Calculated properties

At the r2SCAN meta-GGA level, an O atom (bonded to 4 In; 3.01 Å from the defect) at an O vacancy with one H 4.6 Å away (charge -1; as H on metal; the missing O was bonded to 3 In and 1 Zn; the metals nearest to the vacant site are In at 1.7 Å, In at 2.3 Å, In at 2.5 Å, In at 2.5 Å and Zn at 3.5 Å) in amorphous In-Zn oxide (In:Zn = 1:1) (remark: such values missed their lab check; a learned potential made the glass; it may ionize in a larger cell; metals trap two of the electrons, and in HSE06 such forms are almost never as stable as charge +1) shows a ¹⁷O QCC (C_Q) of 1.71 MHz and an asymmetry parameter of the nuclear quadrupole interaction of 0.64.
At the rev-vdW-DF2 level, the band of the Si-Cl stretch of Cl bonded to Si (the higher in wavenumber of 2 such; one mode per cell) on Cl–Si(100)(2×1) with one Si–Cl bond per dimer atom (cell area 1.2 nm²) shows a d_avg of the bonds involved in the stretching mode of 2.074 Å.
At the r2SCAN meta-GGA level, a Zn atom (neighbours O at 1.95, 2.03 and 2.09 Å; H at 1.53 Å; nearest metal Zn at 2.96 Å; 1.53 Å from the defect) at an O vacancy with one H 4.2 Å away (charge -1; as H on metal; the missing O was bonded to 2 In and 1 Zn; the metals nearest to the vacant site are In at 1.6 Å, In at 1.8 Å, Zn at 2.2 Å, Zn at 2.6 Å and In at 3.4 Å) in amorphous InGaZnO4 of low density (5.24 g/cm³) (remark: such values missed their lab check; a learned potential made the glass; metals trap two of the electrons, and in HSE06 such forms are almost never as stable as charge +1) shows a zinc-67 quadrupolar coupling C_Q of -33.2 MHz and an asymmetry parameter of the nuclear quadrupole interaction of 0.62.
At the r2SCAN meta-GGA level, an In atom (bonded to 6 O; 2.84 Å from the defect) at an O vacancy holding two H (charge 0; as two H on metals; the missing O was bonded to 1 In and 3 Zn; nearest metals Zn at 1.8 Å, In at 1.8 Å, Zn at 2.2 Å, Zn at 2.7 Å and In at 3.2 Å) in amorphous In-Zn-O with In:Zn = 1:2 (remark: not checked against measurements; a learned potential made the glass; with the core hole its sign may differ) shows a ΔEB(In 1s, initial state) with respect to the pristine-film In average of 0.38 eV and an initial-state chemical shift of the In 1s XPS binding energy from the same atom's defect-free value of -0.07 eV.
At the HSE06 at r2SCAN's lattice level, the N–O complex (N_P–O_P) in cubic gallium phosphide (charge +1, Cs symmetry, local vibrational mode: the 3rd highest of 6, shared by the defect's N and O) shows a harmonic mode frequency ω (64-site supercell, Brillouin zone sampled at one point) of 451 1/cm.
According to PBEsol on HSE06 geometries, In on Ga's site next to Mg on Ga's site in beta-Ga2O3 in C2/m (charge +1, spin 1, on the Ga site with 6 O at a mean 2.00 Å and the Ga site with 6 O at a mean 2.00 Å, about C1 symmetry, nucleus: O with 2 Ga at 1.92 to 2.12 Å and 1 Mg at 2.15 Å, with the most spin) has an isotropic hyperfine interaction with the oxygen-17 nucleus of -11.0 MHz, an anisotropic part b of the ¹⁷O hyperfine interaction (A∥ = a_iso + 2b) of -40.7 MHz, a ¹⁷O quadrupolar coupling constant CQ of -6.99 MHz and a N↑ − N↓ in the atom's Voronoi cell of 0.562 electrons.
At the HSE06 on r2SCAN geometries level, an extra Ag atom in amorphous AlN (charge -1, Fermi level at mid-gap, mean over cells' lowest sites) (remark: not checked against measurements; a learned potential made the glass) shows a solution energy relative to an isolated Ag atom of 0.73 eV.
According to r2SCAN meta-GGA, an O atom (neighbours Zn at 1.94 Å (which has 4 O), In at 2.05 Å (4 O), In at 2.12 Å (5 O); 2.82 Å from the defect) at an O vacancy with one H 3.2 Å away (charge 0; as H on metal; the missing O was bonded to 2 Ga and 1 Zn; the metals nearest to the vacant site are Ga at 1.8 Å, In at 1.9 Å, Zn at 1.9 Å, Ga at 3.2 Å and Ga at 3.3 Å) in amorphous indium gallium zinc oxide with an atomic ratio of In:Ga:Zn = 2:1:1 (remark: a learned potential made the glass; this form is never the stable one in HSE06) has a s-like net spin within the atom's PAW radius of 0.008 electrons and an on-site p spin magnetisation within the PAW radius of 0.085 electrons.
At the r2SCAN ΔSCF level, Hf on La's site next to Zr on La's site in hexagonal La2O3 in P-3m1 (charge 0, on the O site with 4 La at 2.37 to 2.45 Å, atom: O with 1 Hf at 2.08 Å, 1 Zr at 2.18 Å and 2 La at 2.48 to 2.49 Å, 2.1 Å from the defect) (remark: such values missed their lab check) shows an O 1s core-level shift relative to the same site in the perfect crystal of 0.30 eV, an O 1s BE shift referenced to the mean over O sites in the pristine host of 0.43 eV, an initial-state contribution to the O 1s core-level shift relative to the same site in the perfect crystal of 0.28 eV and a ΔEB(O 1s) due to final-state effects (vs. the same site in the pristine host) of 0.02 eV.
At the PBEsol on r2SCAN geometries level, the recoil ejection of H from the surface of H-Ge(100)(2×1) with one Ge-H bond on each dimer atom (hydrogen at the very top of the slab, attached through 1 H–Ge bond, recoiling perpendicularly outward, 0 K, 1.28 nm² cell) (remark: the same calculation in r2SCAN missed its lab check on differences between elements' cohesive energies) shows an unrelaxed removal energy of neutral H (all atoms fixed) of 3.15 eV.
According to r2SCAN with HSE06 band edges + a polaron self-interaction correction, substitutional erbium on the boron site in c-BN (remark: not converged with the cell's size) has a zero-phonon line (ZPL) for electron capture at q = +1 of 5.19 eV, a dFC (electron capture, initial charge state +1) of 0.66 eV, an average phonon energy ⟨ħω⟩ for electron trapping at a defect of charge +1 of 115 meV, a classical energy barrier to non-radiative electron capture by the defect in charge state +1 of 7.75 eV and an emission bandwidth at room temperature for electron capture by a center of charge +1 of 0.66 eV.
According to TASK, an O vacancy near the interface of amorphous La2O3 on amorphous HfO2 (5.4 Å into the amorphous HfO2 from interface 1, at a site bonded to 3 Hf) (remark: one site in one model; a metastable level in HSE06; the glass itself may hold the carrier; the carrier is trapped on other atoms nearby; the same calculation in HSE06 missed its lab check) has a trap energy ET − EV for the 0/-1 transition, with respect to the a-La2O3 valence band of 4.02 eV.